Calculated properties

r2SCAN meta-GGA predicts that triclinic RbSnGaF6 [#1] (remark: doubtful) has a volume of 16 Å³/atom.